Computed values

TiAlN2 [I41/amd], B trapped at a vacancy of N, B next to 3 Ti and 3 Al by r2SCAN meta-GGA => vibrational energy ħω of B in the fixed host (lowest of three modes) 90 meV, vibrational energy ħω of B in the fixed host (middle of three modes) 93 meV, vibrational energy ħω of B in the fixed host (highest of three modes) 97 meV
Ta2C [P-3m1, No. 164], B_i, alternative low-energy site, B kicks out a host C atom and occupies its site, coordinated by 6 Ta and 1 C, 0.11 Å from the nearest ideal C position, with host C displaced off-lattice by r2SCAN meta-GGA => vibrational energy ħω of B in the fixed host (lowest of three modes) 85 meV, vibrational energy ħω of B in the fixed host (middle of three modes) 89 meV, vibrational energy ħω of B in the fixed host (highest of three modes) 89 meV